First-principles data

compound & space group & system & functional & result \\
\hline
GeSiN2O & Cc & Ga substituting for Si, 25% Ga & DFT (r2SCAN) & cell length a 9.292 Å; unit cell dimension b 5.654 Å; c-axis length 5.066 Å; average nearest-neighbor distance at the 4-coordinate dopant site 1.877 Å; atomic volume change ΔΩ/Ω0 3.885 % \\
ZnIrMg6 & I4/mmm & - & DFT (r2SCAN) & cell length a 4.525 Å; c-axis length 14.64 Å \\